## gas-phase reaction MoOF4 + Si(OH)(OSiH3)3 → MoO(OSi(OSiH3)3)F3 + HF, second reactant: a molecular model of a lone silanol; surface modeled: silica
ωB97M-V//ωB97X-D3(BJ) results
remark: not checked against measurements
activation enthalpy ΔH‡ at 298 K for the singlet pathway from isolated reactants: 6.7 kJ mol⁻¹

## AlCl3 adsorbed on bare zinc-blende ZnS(110), adsorbed as the whole molecule, 0.82 per square nanometre
RPBE-D3//r2SCAN+rVV10 results
remark: the same calculation in r2SCAN+rVV10 missed its lab check; counts from the monomer, though the vapour can be largely dimers
adsorption energy, defined as E(adsorbate/surface) − E(surface) − E(free adsorbate): -1.74 eV

## gaseous cyclo[C(CH3)CH2CH2CH2CH], partial pressure 10 Pa in 100 Pa of N₂
unimolecular rate theory on PBE0-D3(BJ) results
remark: the same calculation in ωB97M-V missed its lab check on main-group rates; faster routes may be missing
log10 of the total first-order rate constant for one-step unimolecular decomposition, in s⁻¹, at 100 °C: -20.2
log10 of the total first-order rate constant for one-step unimolecular decomposition, in s⁻¹, at 200 °C: -13.2
log10 of the total first-order rate constant for one-step unimolecular decomposition, in s⁻¹, at 300 °C: -8.7
log10 of the total first-order rate constant for one-step unimolecular decomposition, in s⁻¹, at 400 °C: -5.5
T_dec (total one-step unimolecular decomposition rate = 0.01 s⁻¹): 555 °C

## isolated neutral S–Sc diatomic system, positive sign corresponds to δ+ on Sc, lowest electronic state obtained
scalar-relativistic r2SCAN results
dipole moment with the atoms 1 Å apart: 1.79 D
dipole moment with the atoms 1.1 Å apart: 1.49 D
dipole moment with the atoms 1.2 Å apart: -1.30 D
dipole moment with the atoms 1.3 Å apart: 0.24 D
dipole moment with the atoms 1.4 Å apart: 1.23 D
dipole moment with the atoms 1.5 Å apart: 2.12 D

## cubic MgZn₇Se₈ [F4̄3m], Zr_Mg defect, ordered phase of the alloy
r²SCAN results
nearest-neighbour Zr–Se distance, charge state +2: 2.54 angstrom
off-centre displacement of the Zr atom at charge +2: 0.04 angstrom
nearest-neighbour Zr–Se distance, charge state +1: 2.60 angstrom
off-centre displacement of the Zr atom at charge +1: 0.03 angstrom
nearest-neighbour Zr–Se distance, charge state 0: 2.63 angstrom
off-centre displacement of the Zr atom at charge 0: 0.01 angstrom

## clean β-Si₃N₄(101̄0) surface, surface Si atom (bonded to 3 N, and to Cl of the adsorbate; 0.4 Å above the adsorbate-free surface's top heavy atom; Si-N 1.68 to 1.74 Å, Si-adsorbate Cl 2.21 Å) beside reacted HfCl4 (split into Cl2Hf (on N and Si) and 2 × Cl (on Si)), adsorbed at a surface density of 0.76 × 10¹⁴ per cm²
r2SCAN ΔSCF on r2SCAN+rVV10 geometries results
remark: its lab check passed, but had no case like this; other products may be lower
Si 2p3/2 binding energy (referenced to the vacuum level of the adsorbate-free surface, calibrated to one measured line): 108.57 eV
ΔEB(Si 2p3/2) relative to the substrate line: 1.18 eV
Si 2p3/2 XPS shift due to initial-state effects, measured from the substrate's own peak: 1.19 eV
core-hole screening contribution to the Si 2p3/2 BE shift relative to the substrate signal: -0.01 eV

## a-SiO₂ with 4.1 surface OH sites per nm², band of the bend of OH bonded to Si (mixed with the antisymmetric Si-O stretch of OH bonded to Si; motion of the slab's own bonds; the 2nd highest in wavenumber of 4 such; one mode per cell) at the reacting site before the step O-H* + HfCl4 → O-HfCl3* + HCl, supercell cross-section 1.5 nm²
rev-vdW-DF2 results
remark: not checked against measurements; one small patch, and a learned potential made the glass
IR intensity per cell with the field normal to the surface: 9.6 km/mol

## orthorhombic RhGa₃ [Cmcm], structure optimized with r2SCAN, axes chosen so that b > c > a
LAK + Boltzmann transport with a constant mean free path results
remark: not checked against measurements
orbital magnetoresistance with the field perpendicular to the current (three-axis average, field × mean free path = 100 T nm): 1.1 %
orbital magnetoresistance with the field perpendicular to the current (three-axis average, field × mean free path = 1000 T nm): 37 %
longitudinal orbital magnetoresistance Δρ/ρ at Bℓ = 100 T nm, averaged over three axes: 0.62 %
longitudinal orbital magnetoresistance Δρ/ρ at Bℓ = 1000 T nm, averaged over three axes: 15 %

## bixbyite In₂O₃ [Ia3̄], S_O defect, energetically preferred configuration in each charge state
r²SCAN results
remark: not checked against measurements
relaxation volume of the defect with charge +2, electron chemical potential at the VBM: 15.5 Å³
charge-state +2 relaxation volume, Fermi level pinned to the conduction band edge: 26.3 Å³
lower bound over defect orientations of the formation energy change per unit tensile biaxial strain in the (001) plane, charge +2, Fermi level at VBM: -245 meV/%
biaxial strain coefficient of the defect formation energy ((001) plane, tensile positive), highest value over all orientations, charge state +2, Fermi energy at the valence-band edge: -20 meV/%
minimum ∂E_form/∂ε over orientations, uniaxial tension along [110] with lateral relaxation, charge state +2, Fermi level at Ev: -104 meV/%
formation energy change per unit tensile strain under [110] uniaxial stress, highest value over orientations, q = +2, EF at the valence band maximum: 21 meV/%

## In-Ga-Zn oxide (amorphous, 10:1:1 metal atomic ratio), Zn atom (neighbours O at 1.89, 1.93, 1.95 and 2.24 Å; nearest metal In at 2.99 Å), undefected host, quenched structure no. 2
LAK ΔSCF on r2SCAN geometries results
remark: not checked against measurements; a learned potential made the glass
XPS chemical shift ΔEb of the Zn 2p level relative to its mean in the defect-free film: 0.06 eV

## interstitial O in loosely packed, low-density amorphous InGaZnO₄ (5.24 g/cm³), at a site where it rests at charge 0 as a peroxide ion, with O bonded to Ga at 1.99 Å, In at 2.21 Å, and O bonded to Zn at 2.07 Å, In at 2.25 Å, Zn at 2.29 Å, Fermi level at the conduction band minimum, against ½O2
DD-PBE0 results
remark: a learned potential made the glass; not checked against measurements, and a related check on crystals missed; one site in one model
E_form, charge state 0: 0.78 eV

## hexagonal Os [P6₃/mmc], isolated [21̄1̄0] nanowire with a diameter of 2.12 nm, made, periodic cell of 69 atoms, current parallel to the wire at 300 K, weighted by atomic-sphere projections
r²SCAN results
remark: the k-mesh may miscount a channel
ballistic conductance fraction at undercoordinated sites: 49.0 %

## unsupported 2-cation-layer slab model of the brookite TiO₂ (210) surface, indexed with a = 9.2 Å, b = 5.4 Å, c = 5.1 Å, no adsorbates
one-shot HSE06 on r2SCAN+rVV10 orbitals and geometries results
remark: not checked against measurements; the k-mesh can miss a band edge
ionisation energy (mean of both faces): 8.55 eV

## In-Ga-Zn oxide (amorphous, 5:1:3 metal atomic ratio), O atom (neighbours In at 2.09 Å (which has 5 O), In at 2.11 Å (5 O), In at 2.15 Å (5 O); 1.93 Å from the defect) at an O vacancy (charge +2; the missing O was bonded to 4 In; nearest metals In at 2.1 Å, In at 2.4 Å, In at 2.5 Å, In at 2.6 Å and Zn at 3.7 Å)
r2SCAN with half a core hole results
remark: such values missed their lab check; a learned potential made the glass
change in oxygen K-edge X-ray absorption onset energy from that of the same atom without the defect: -0.22 eV
E_centroid(with defect) − E_centroid(without defect) for the same atom's O K-edge absorption: -0.30 eV

## intermediate in the gas-phase ligand metathesis SnCl₂ + Al(CH₃)₃ → Sn(CH₃)Cl + Al(CH₃)₂Cl, spin singlet, original and newly formed bonds coexisting
PBE0-D3(BJ)//ωB97X-D3(BJ) results
remark: not checked against measurements
enthalpy relative to the separated reactants at 298 K: -89.8 kJ mol⁻¹

## gaseous GeS, name: germanium monosulfide
binary-encounter-Bethe (BEB) theory on Hartree-Fock orbitals with an ωB97M-V threshold results
maximum total ionisation cross section by electron impact: 7.79 Å²

## Ru(0001) (clean surface), surface Ru atom (bonded to 9 Ru, and to Cl of the adsorbate; level with the adsorbate-free surface's top heavy atom; one of 4 alike) beside intact adsorbed MoCl5, adsorbed at a surface density of 0.99 × 10¹⁴ per cm²
r2SCAN on r2SCAN+rVV10 geometries results
atoms-in-molecules (AIM) charge on Ru in the ground state: 0.06 e
net Bader charge of the core-ionized ruthenium atom, core-hole charge included: -0.21 e

## the gas-phase reaction AlF3 + H2S → AlF2(SH) + HF
ωB97M-V//PBE0-D3(BJ) results
remark: not checked against measurements; the saddle lies below the separated products; the barrier from the reactants' complex may be much higher
enthalpy of activation, ΔH‡, at T = 298 K for a single step, with separated reactants as the zero of enthalpy: 0.4 kJ mol⁻¹
activation Gibbs energy ΔG‡ at 298 K and 1 bar for a single step, with separated reactants as the zero of energy: 42 kJ mol⁻¹
activation Gibbs energy ΔG‡ at 500 K and 1 bar for a single step, with separated reactants as the zero of energy: 70 kJ mol⁻¹
activation Gibbs energy ΔG‡ at 700 K and 1 bar for a single step, with separated reactants as the zero of energy: 98 kJ mol⁻¹

## Pca2₁ ZrO₂ with 3.12% Ba on cation sites, compensated by vacancies on 1.56% of O sites, (001) layer under equibiaxial strain of +2%, one Zr₃₁BaO₆₃ special quasi-random cell, domain-wall-free switching through Pbcm with oxygen displaced across the cation layers
r2SCAN+rVV10 results
remark: this method missed its lab check; real films switch at far lower fields
intrinsic coercive field from the maximum slope of the switching path, forward: 13.9 MV/cm
theoretical intrinsic coercivity from the steepest slope of the polarization-reversal path, backward: 13.9 MV/cm

## fifth intermediate in the aqueous cleavage of the Si-N bond of Si(NH2)3-N(SiH3)2 (a cluster model of silicon nitride) by water (helped by HF), 3 further explicit waters, etchant at 1 mol/L, associative path; at this point: adduct
ωB97M-V/SMD//B3LYP-D4 results
Wiberg bond order between the central Si and the leaving N: 0.60
IAO-derived charge of the silicon center: 1.73 e
q_IAO(leaving N): -1.32 e

## the gas-phase dissociation Al(OAc)⁺ → Al⁺ + OAc
ωB97M-V//ωB97X-D3(BJ) results
remark: not checked against measurements
0 K dissociation energy: 3.18 eV

## In-Ga-Zn oxide (amorphous, 2:1:1 metal atomic ratio), O atom (of a hydroxyl; neighbours Zn at 1.98 Å (which has 5 O), In at 2.06 Å (5 O); H at 0.985 Å; 0.98 Å from the defect) at interstitial H (charge +1; as a hydroxyl; nearest metals Zn at 2.5 Å, In at 2.5 Å, In at 2.6 Å, Ga at 2.7 Å and In at 3.1 Å)
LAK on r2SCAN geometries results
remark: such values missed their lab check; a learned potential made the glass; the sign means little, as η is near 1
nuclear quadrupole coupling constant C_Q of ¹⁷O: 5.38 MHz
electric field gradient asymmetry parameter: 0.98

## dissociation of adsorbed SiFI into SiI* and F* on Si-terminated NbSi₂(101̄2)
harmonic transition-state theory on optB88-vdW//rev-vdW-DF2 results
remark: the same calculation in rev-vdW-DF2 missed its lab check on barriers; a pose with a barely broken bond is lower; the surface itself rearranges
log10 of the site-normalized backward rate constant in s⁻¹ at unit coverages, 300 °C: 6.3

## additional copper atom in the amorphous TeO₂ matrix, EF at midgap
PBEsol on r2SCAN geometries results
remark: not checked against measurements; a learned potential made the glass
minimum-energy charge state q: 1 e

## gas-phase reaction Si(NMe2)(OH)3 → Si(OH)3 + NMe2
a collision-limit estimate on PBE0-D3(BJ) results
remark: not checked against measurements
log10 of the upper limit to the high-pressure-limit rate constant (s⁻¹) at 200 °C: -24.7
log10 of the upper limit to the high-pressure-limit rate constant (s⁻¹) at 300 °C: -16.9
log10 of the upper limit to the high-pressure-limit rate constant (s⁻¹) at 400 °C: -11.5

## isolated neutral Mo–Ag diatomic system, most stable electronic state found within the spin-unrestricted approach
scalar-relativistic r2SCAN results
number of excess majority-spin electrons at a distance of 1.3 Å: 3
number of excess majority-spin electrons at a distance of 1.4 Å: 3
number of excess majority-spin electrons at a distance of 1.5 Å: 5
number of excess majority-spin electrons at a distance of 1.6 Å: 5
number of excess majority-spin electrons at a distance of 1.8 Å: 5
number of excess majority-spin electrons at a distance of 2 Å: 5

## metathesis reaction MoCl₄ + SiH₂Cl₂ → MoHCl₃ + SiHCl₃ in the gas phase
PBE0-D3(BJ)//ωB97X-D3(BJ) (ωB97X-V for some structures) results
remark: not checked against measurements
transition-state enthalpy relative to the separated reactants at 298 K for the triplet pathway: 76.5 kJ mol⁻¹

## gas-phase ion-pair process e⁻ + AlF(NH₂)₂ → AlF(NH₂)⁺ + NH₂⁻ + e⁻
B2GP-PLYP-D3(BJ)//ωB97X-D3(BJ) results
remark: not checked against measurements
thermochemical threshold at 0 K: 11.49 eV

## NH3 adsorbed on diamond(100)-(2×1), with one H on each dimer atom, coverage 0.99 per nm², intact
RPA@PBEsol//r2SCAN+rVV10 results
remark: not checked against measurements
adsorption energy, defined as E(adsorbate/surface) − E(surface) − E(free adsorbate): -0.09 eV

## hydroxylated monoclinic ZrO2(-111), with 4.5 bridging OH per nm², carrying the product of O-H* + MoO2Cl2 → O-MoO2Cl* + HCl, reaction MoO2Cl* + H2 → (MoO2Cl·H2)* (with its H-H bond parted), simulation cell cross-section 1.33 nm²
r2SCAN+rVV10 results
remark: a structure isn't fully relaxed; the precursor's own reaction is doubtful
length of the new H-O bond in the product (shorter of two): 0.96 Å
length of the new H-O bond in the product (longer of two): 0.97 Å

## amorphous Ga2O3, one H2 molecule
transition-state theory on rev-vdW-DF2 on r2SCAN+rVV10 geometries results
remark: not checked against measurements; a learned potential made the glass; for the intact gas, which may also react with the glass; uncertain by an order of magnitude or more; a real film may be far more permeable
log10 of the permeability coefficient in mol/(m·s·Pa) at infinite dilution and 25 °C, median over 5 simulation cells: -46.6
log10 of the permeability coefficient in mol/(m·s·Pa) at infinite dilution and 200 °C, median over 5 simulation cells: -34.4
log10 of the permeability coefficient in mol/(m·s·Pa) at infinite dilution and 400 °C, median over 5 simulation cells: -28.2

## TiN [Fm-3m], randomly placed Si atoms on Ti sites, 5.8 per 100 lattice sites, or 12% of the Ti sites
PBEsol results
N(EF): 0.39 states/(eV atom)